Relaxed structures from a DFT study of SiH3F adsorbed on Si-terminated HfSi(210) (axes b < c < a)

They can include metastable forms and reference structures, such as a clean host or a free molecule. Learned potentials proposed many of the starting structures, and made any amorphous part.

A slab (FH3Hf24Si25), relaxed in rev-vdW-DF2 with the first 20 atoms held:
53
Lattice="11.48 0 0 -4.7718 9.3161 0 0 0 22.5" pbc="T T F"
Si 0.788 1.233 6
Si 4.815 4.577 6
Si -1.598 5.891 6
Si 2.429 9.235 6
Hf 9.566 1.217 6.156
Hf 3.223 2.393 6.156
Hf 7.18 5.875 6.156
Hf 0.837 7.051 6.156
Hf 6.514 2.595 6.669
Hf 0.172 3.771 6.669
Hf 4.129 7.253 6.669
Hf -2.214 8.428 6.669
Si 4.923 0.411 6.825
Si 8.95 3.754 6.825
Si 2.537 5.069 6.825
Si 6.564 8.412 6.825
Si 2.329 3.303 8.543
Si 7.395 4.618 8.543
Si -0.057 7.961 8.543
Si 5.009 9.276 8.543
Hf 0.729 1.107 8.77
Hf 4.687 4.622 8.757
Hf -1.647 5.769 8.754
Hf 2.303 9.279 8.752
Hf 4.028 1.339 9.242
Hf 1.64 5.993 9.224
Hf 6.794 7.137 9.243
Hf 9.174 2.484 9.254
Si 0.073 3.76 9.349
Si 6.441 2.536 9.367
Si 4.066 7.193 9.367
Si -2.312 8.421 9.353
Hf 2.247 3.343 11.182
Hf 7.363 4.55 11.181
Hf -0.14 8.002 11.18
Si -2.526 6.742 11.341
Si 2.551 7.966 11.311
Hf 4.952 9.2 11.283
Si -0.142 2.094 11.373
Si 4.953 3.323 11.351
Hf 1.607 0.095 11.639
Hf -0.772 4.772 11.624
Hf 4.366 5.899 11.634
Hf 6.777 1.233 11.686
Si 9.056 2.645 12.017
Si 6.679 7.183 12.041
Si 3.992 1.2 12.059
Si 1.62 5.864 12.05
H 5.134 9.092 13.243
Si 8.495 0.419 13.741
H 6.975 1.034 13.656
F 3.269 8.399 14.565
H 9.037 1.357 14.765

A slab (FH3Hf24Si25), relaxed in rev-vdW-DF2 with the first 20 atoms held:
53
Lattice="11.48 0 0 -4.7718 9.3161 0 0 0 22.5" pbc="T T F"
Si 0.788 1.233 6
Si 4.815 4.577 6
Si -1.598 5.891 6
Si 2.429 9.235 6
Hf 9.566 1.217 6.156
Hf 3.223 2.393 6.156
Hf 7.18 5.875 6.156
Hf 0.837 7.051 6.156
Hf 6.514 2.595 6.669
Hf 0.172 3.771 6.669
Hf 4.129 7.253 6.669
Hf -2.214 8.428 6.669
Si 4.923 0.411 6.825
Si 8.95 3.754 6.825
Si 2.537 5.069 6.825
Si 6.564 8.412 6.825
Si 2.329 3.303 8.543
Si 7.395 4.618 8.543
Si -0.057 7.961 8.543
Si 5.009 9.276 8.543
Hf 0.742 1.108 8.759
Hf 4.676 4.605 8.765
Hf -1.649 5.767 8.761
Hf 2.298 9.268 8.752
Hf 4.031 1.342 9.232
Hf 1.649 6.004 9.228
Hf 9.182 2.491 9.25
Hf 6.785 7.142 9.252
Si -2.31 8.419 9.35
Si 6.454 2.522 9.35
Si 0.084 3.767 9.36
Si 4.067 7.192 9.37
Hf 7.368 4.524 11.19
Hf -0.148 7.993 11.169
Hf 4.989 9.196 11.191
Si -0.153 2.078 11.332
Si 4.974 3.287 11.322
Hf 2.244 3.363 11.279
Si -2.545 6.737 11.347
Si 2.577 7.982 11.35
Hf 1.593 0.083 11.633
Hf 6.75 1.237 11.624
Hf -0.807 4.747 11.637
Hf 4.348 5.866 11.699
Si 4.022 1.152 12.027
Si 1.54 5.917 12.005
Si 9.047 2.539 12.065
Si 6.656 7.211 12.064
H 2.156 3.175 13.247
H 4.351 5.498 13.638
Si 3.301 4.236 13.73
H 4.198 3.299 14.468
F 2.373 4.924 14.878

A slab (FH3Hf24Si25), relaxed in rev-vdW-DF2 with the first 20 atoms held:
53
Lattice="11.48 0 0 -4.7718 9.3161 0 0 0 22.5" pbc="T T F"
Si 0.788 1.233 6
Si 4.815 4.577 6
Si -1.598 5.891 6
Si 2.429 9.235 6
Hf 9.566 1.217 6.156
Hf 3.223 2.393 6.156
Hf 7.18 5.875 6.156
Hf 0.837 7.051 6.156
Hf 6.514 2.595 6.669
Hf 0.172 3.771 6.669
Hf 4.129 7.253 6.669
Hf -2.214 8.428 6.669
Si 4.923 0.411 6.825
Si 8.95 3.754 6.825
Si 2.537 5.069 6.825
Si 6.564 8.412 6.825
Si 2.329 3.303 8.543
Si 7.395 4.618 8.543
Si -0.057 7.961 8.543
Si 5.009 9.276 8.543
Hf 0.728 1.105 8.769
Hf 4.687 4.613 8.753
Hf -1.649 5.768 8.76
Hf 2.303 9.274 8.751
Hf 4.027 1.336 9.242
Hf 9.183 2.487 9.239
Hf 1.648 5.998 9.238
Hf 6.802 7.148 9.244
Si 0.077 3.764 9.349
Si 6.454 2.524 9.354
Si 4.075 7.185 9.361
Si -2.3 8.417 9.365
Hf 2.24 3.339 11.183
Hf 7.381 4.52 11.177
Hf -0.133 7.997 11.182
Si -0.159 2.114 11.321
Si 2.566 7.976 11.329
Hf 5.015 9.171 11.278
Si 4.953 3.314 11.35
Si -2.519 6.743 11.351
Hf 6.746 1.246 11.631
Hf -0.793 4.752 11.633
Hf 4.349 5.891 11.625
Hf 1.568 0.101 11.7
Si 9.034 2.584 12.034
Si 6.671 7.104 12.013
Si 4.005 1.193 12.058
Si 1.608 5.862 12.058
H 4.82 9.126 13.253
H 1.278 0.197 13.652
Si 6.361 9.292 13.752
F -0.586 1.351 14.598
H 6.363 8.206 14.772

A slab (FH3Hf24Si25), relaxed in rev-vdW-DF2 with the first 20 atoms held:
53
Lattice="11.48 0 0 -4.7718 9.3161 0 0 0 22.5" pbc="T T F"
Si 0.788 1.233 6
Si 4.815 4.577 6
Si -1.598 5.891 6
Si 2.429 9.235 6
Hf 9.566 1.217 6.156
Hf 3.223 2.393 6.156
Hf 7.18 5.875 6.156
Hf 0.837 7.051 6.156
Hf 6.514 2.595 6.669
Hf 0.172 3.771 6.669
Hf 4.129 7.253 6.669
Hf -2.214 8.428 6.669
Si 4.923 0.411 6.825
Si 8.95 3.754 6.825
Si 2.537 5.069 6.825
Si 6.564 8.412 6.825
Si 2.329 3.303 8.543
Si 7.395 4.618 8.543
Si -0.057 7.961 8.543
Si 5.009 9.276 8.543
Hf 4.687 4.61 8.745
Hf 0.741 1.108 8.768
Hf -1.641 5.767 8.762
Hf 2.294 9.263 8.761
Hf 4.024 1.346 9.234
Hf 9.177 2.486 9.244
Hf 1.637 5.995 9.238
Hf 6.793 7.146 9.238
Si 4.066 7.179 9.347
Si 6.451 2.519 9.353
Si 0.074 3.757 9.38
Si -2.299 8.417 9.36
Hf 2.248 3.321 11.174
Hf 7.382 4.522 11.183
Hf 4.996 9.183 11.185
Si 4.961 3.323 11.339
Si -2.554 6.732 11.307
Hf -0.145 7.964 11.279
Si -0.145 2.077 11.36
Si 2.59 7.968 11.353
Hf 1.591 0.096 11.631
Hf 6.745 1.241 11.626
Hf 4.396 5.902 11.612
Hf -0.786 4.764 11.763
Si 3.977 1.234 12.032
Si 9.033 2.516 12.043
Si 1.711 5.81 11.998
Si 6.676 7.201 12.067
H -0.014 8.316 13.214
Si -0.4 6.837 13.8
F -0.831 5.052 13.883
H -1.655 7.228 14.513
H 0.738 6.748 14.761

A slab (FH3Hf24Si25), relaxed in rev-vdW-DF2 with the first 20 atoms held:
53
Lattice="11.48 0 0 -4.7718 9.3161 0 0 0 22.5" pbc="T T F"
Si 0.788 1.233 6
Si 4.815 4.577 6
Si -1.598 5.891 6
Si 2.429 9.235 6
Hf 9.566 1.217 6.156
Hf 3.223 2.393 6.156
Hf 7.18 5.875 6.156
Hf 0.837 7.051 6.156
Hf 6.514 2.595 6.669
Hf 0.172 3.771 6.669
Hf 4.129 7.253 6.669
Hf -2.214 8.428 6.669
Si 4.923 0.411 6.825
Si 8.95 3.754 6.825
Si 2.537 5.069 6.825
Si 6.564 8.412 6.825
Si 2.329 3.303 8.543
Si 7.395 4.618 8.543
Si -0.057 7.961 8.543
Si 5.009 9.276 8.543
Hf 4.687 4.611 8.735
Hf 2.301 9.282 8.75
Hf 0.734 1.102 8.766
Hf -1.647 5.763 8.75
Hf 4.025 1.338 9.243
Hf 9.175 2.49 9.243
Hf 1.643 5.992 9.229
Si 0.073 3.754 9.345
Hf 6.792 7.135 9.257
Si 6.445 2.53 9.359
Si 4.059 7.188 9.375
Si -2.31 8.414 9.35
Hf 2.233 3.342 11.181
Hf 7.365 4.537 11.185
Hf -0.151 7.998 11.18
Si -2.499 6.724 11.328
Si 2.521 7.98 11.298
Hf 4.974 9.146 11.295
Si -0.152 2.074 11.352
Si 4.939 3.324 11.354
Hf 1.592 0.078 11.633
Hf 6.727 1.248 11.633
Hf -0.788 4.731 11.629
Hf 4.371 5.921 11.677
Si 9.027 2.575 12.024
Si 1.586 5.866 12.044
Si 6.731 7.154 12.034
Si 3.987 1.194 12.062
H 9.681 0.058 13.246
H 4.21 6.253 13.626
Si 4.601 7.845 13.73
F 3.206 8.248 14.483
H 5.616 7.742 14.814
